Computed values

AsBi2SbSeTe5 in Pm, #6, 2D form, 2 ML / PBE+D4 (remark: doubtful) / E_vac − E_CBM 4.56 eV
HINaRb in P4mm, #99, (110) slab, 9.2 Å thick film / PBE / surface energy 0.07 J m-2
Sb2Se2SnTe2 in R3m, #160, Al_{Sn} defect, 1 of 4 replaced / r2SCAN+rVV10 / substitution energy -0.09 eV
rhombohedral antimony triselenide, 2D form, 2 ML / PBE+D3(BJ) / E_vac − E_CBM 4.90 eV [experiment: Sb2Se3 (Pnma): electron affinity = 4.15 eV]
B2C2Y in P4/mbm, #127, Ta_{Y} defect, 1 of 8 replaced / LDA+SOC / substitution energy 3.46 eV
GaNaTe2 in I4/mcm, #140, (101) slab, 10.4 Å thick film / HSE06@PBE / computed Eg 1.53 eV
wurtzite cadmium selenide in P6_3mc, #186, Cl_{Se} defect, 1 of 18 replaced / PBEsol / cell parameter a 4.321 Å / lattice constant c 7.070 Å / doped-site bond distance d_avg, averaged over the 4 nearest neighbours 2.805 Å / volume change per atom 1.163 %
rutile VO2 in P42/mnm, (001) surface, 5.7 Å film / r²SCAN / WF 5.18 eV [experiment: VO2 (P21/c): work function = 4.81 eV]